Computed values

Compound, Symmetry, Functional, Modulus of elasticity in shear [GPa], Young's modulus (Y) [GPa], Poisson's ratio, Density [g/cm^3], Bulk modulus of elasticity [GPa], AU
Mg3Pd4Ga2, P-3m1, r²SCAN, 26.3, 73.3, 0.39, 7.64, 113, 17
LaTiAsO2, Cmcm, r²SCAN, 72.7, 184, 0.27, 6.15, 132, 0.28
Sr4N2Se, Cmcm, r²SCAN, 28.1, 71.9, 0.28, 4.50, 53.7, 0.17
Y4PtBi, P21/m, r²SCAN, 25.6, 67.0, 0.31, 7.39, 55.5, 1.5
C5H11NO5S, P-1, r²SCAN+rVV10, 5.1, 13.9, 0.35, 1.70, 14.9, 5.7
La8NiSn2, C2/m, r²SCAN, 17.2, 45.5, 0.32, 6.81, 42.2, 0.22
K3(B12H12)I, R-3m, r²SCAN, 9.6, 24.1, 0.25, 1.91, 16.3, 0.75
Sr2Zn3Ga5, Ibam, r²SCAN, 38.4, 94.9, 0.23, 5.91, 59.1, 0.26
CaPd2Ga2, P4/nmm, r²SCAN, 20.0, 55.9, 0.40, 6.98, 91.8, 2.1
Ti2Ta4Nb, P-1, r²SCAN, 49.1, 134, 0.37, 12.2, 168, 0.28
BaSr2O3, Immm, r²SCAN, 49.4, 124, 0.26, 5.38, 85.9, 0.03
CsCo(SO4)2, P-1, r²SCAN+U, 21.5, 52.2, 0.21, 3.52, 29.1, 0.86
CaBiTeO6, P-31c, r²SCAN, 43.9, 114, 0.29, 6.08, 80.1, 0.66
TiCo2Ga5, I4/mmm, r²SCAN, 76.1, 192, 0.26, 7.86, 133, 0.12
NbFeP2, Pnma, r²SCAN, 108, 264, 0.23, 6.27, 159, 0.32
dibismuth tetroxide (BiO2), I41/amd, r²SCAN, 18.1, 51.5, 0.43, 7.63, 115, 8.3
Y3ScSi2C, Immm, r²SCAN, 62.4, 151, 0.21, 4.08, 87.1, 0.28
TiPdGe, Pnma, r²SCAN, 75.5, 196, 0.30, 8.12, 164, 0.30
TiWCr4, F-43m, r²SCAN, 82.4, 223, 0.35, 9.35, 256, 0.18
Ba4Pt3Zn, Pmm2, r²SCAN, 14.5, 38.2, 0.32, 8.02, 35.4, 0.23
SrNiIn2, Cmcm, r²SCAN, 20.2, 54.0, 0.34, 6.29, 54.7, 1.3
rubidium hexafluorotungstate(V) (RbWF6), P-1, r²SCAN+U, 9.4, 23.9, 0.27, 4.94, 17.5, 1.4
Y8MgC4, C2/m, r²SCAN, 32.9, 84.9, 0.29, 4.42, 66.6, 1.1
Ti2Ni9Pt, P4/mmm, r²SCAN, 90.7, 239, 0.32, 9.83, 216, 1.1